Computed values

## Y4Au3Li (space group P4/mmm), -1.2% biaxial strain in the (001) plane
DFT (LDA) results
atomic volume: 22.0 A^3/atom

## GaAl₃AsP₂Sb (space group Cm, #8)
hybrid DFT (HSE06) results
mean bond length at the P site for 4-fold coordination: 2.411 Å
mean bond length at the As site for 4-fold coordination: 2.471 Å

## CaCu₂SiSe₄ (space group I-42m, #121), cell parameters taken from CaCu₂SiS₄
r²SCAN+D4 results
theoretical E_g^dir: 1.722 eV

## TaVSn₂ (space group I4mm, #107)
DFT (PBEsol) results
C13: 79.69 GPa
C33: 187.8 GPa
C44: 46.71 GPa
ν (Hill average): 0.313
longitudinal wave velocity of the polycrystalline aggregate: 4.274 km s⁻¹
v_t (polycrystal): 2.229 km s⁻¹

## SnHfO₃ (space group R-3c, #167)
rSCAN results
E − E(R3m): 104.2 meV/atom

## InAu₂AsS₄ (space group P1, #1), cell parameters taken from InAu₂AsSe₄
sX-LDA results
theoretical E_g^dir: 1.983 eV

## KAlTe₂ (space group I4/mcm, #140)
PET-MAD-S 1.6 (machine-learned potential) results
lattice thermal conductivity (κ_xx + κ_yy + κ_zz)/3 at 300 K: 1.909 W m-1 K-1
κ_ph(300 K) perpendicular to the c axis: 0.915 W m-1 K-1
lattice thermal conductivity in the c direction at 300 K: 3.899 W m-1 K-1
average κ_L at 300 K (isotopically pure): 1.933 W m-1 K-1

## Au₂HgSiS₂Se₂ (space group Fmm2, #42), cell parameters taken from Ag₂HgSiS₂Se₂
PET-MAD-S 1.6+D3(BJ) (machine-learned potential) results
minimum optical phonon frequency ω_min at the Γ point (imaginary modes negative): -49.50 cm⁻¹